Simulation summary

formula & symmetry & case & expt. & method & remark & result \\
\hline
2H-MoSe$_2$ & P6$_3$/mmc & antimony on the molybdenum site (SbMo), substituted fraction x = 1/8 & - & HSE06 hybrid DFT & doubtful: the step to a band edge, which was taken from another method's bands, may not hold here & calculated E$_{gap}$ (HOMO-LUMO) 0.000 eV \\
W$_3$Mo$_4$ & C2/m & (110)-oriented surface, 12.9 Å thick layer & - & r2SCAN meta-GGA & - & work function Φ 4.39 eV \\
In$_2$GaAs$_3$ & I$\bar{4}$m2 & - & - & DFT-LDA & - & formation energy per atom -0.22 eV/atom \\
ZrAs & Fm$\bar{3}$m & neutral arsenic vacancy (VAs), periodic cell with 32 atoms & - & DFT-LDA & - & DOS within ~0.4 eV of E$_F$ 0.507 states/eV per atom \\
WMo3 & R-3m & (0001) surface, 5.5 Å film & - & EAM (force field) & - & γ$_{surf}$ 2.91 J/m² \\
ordered Zr$_{0.5}$Ti$_{0.5}$O$_2$ & C2 & - & Zr0.5Ti0.5O2 (orthorhombic, Pbcn): density = 5.15 g/cm³ (theoretical density from unit cell) & DFT (PBEsol) & - & a-axis length 5.511 Å; b-axis length 5.518 Å; unit cell dimension c 5.715 Å; D$_{calc}$ 4.402 g cm⁻³; mean distance to the closest neighbouring atom 1.938 Å; conventional unit cell angle β 118.2 degrees \\
CoSbS & P2$_1$3 & neutral sulfur on the antimony site (SSb), pure-element reservoirs, 24-atom supercell & - & DFT (PBEsol) & - & formation energy 0.42 eV \\
TiVRuC & P-3m1 & Ir substituting for Ru, 25% Ir & - & DFT (PBEsol) & - & DOS within ~0.4 eV of E$_F$ 0.685 states/eV per atom \\
Cs2AgF4 & I4/mmm & (001) surface, 7.4 Å film & - & DFT (PBE) & - & DOS within ~0.2 eV of E$_F$ 0.459 states/eV per atom \\
Hg-1223 (HgBa$_2$Ca$_2$Cu$_3$O$_8$) & - & - & a = 3.85, c = 15.784 Å (oxygen content 8+δ) & DFT (PBE) & - & a-axis length 3.902 Å; unit cell dimension c 16.28 Å \\
Al7BN8 & P3m1 & - & - & r2SCAN meta-GGA & - & formation energy referenced to the P63mc phases of AlN and BN 113.6 meV atom⁻¹ \\
2H-GaAs & - & (11$\bar{2}$0)-oriented surface, 6.0 Å thick layer & GaAs (F-43m): electron affinity = 4.07 eV (300 K) & PW91 & - & EA 4.44 eV \\